Calculated properties

According to ωB97M-V/SMD//B3LYP-D4 with no outer waters, the aqueous species Ca(C4H4O6)(OH)(H2O)4⁻ (distorted octahedral, singlet, ligand bound by 1 carboxyl O, protonated at alcohol O ×2; ligand, in any protonation state: L-tartrate) has an intrinsic atomic orbital (IAO) charge of the Ca atom of 1.76 e, a ligand IAO charge, L-tartrate of -1.71 e, a mean net charge per inner-sphere water molecule in the intrinsic atomic orbital basis of -0.03 e, an IAO fragment charge of the hydroxido ligand of -0.94 e and a q_IAO(most positive H) of 0.429 e.